First-principles data

LaMoB4 (space group Cmmm, No. 65) was studied in r2SCAN+rVV10, where its net magnetization equals 0.00 μ_B/atom.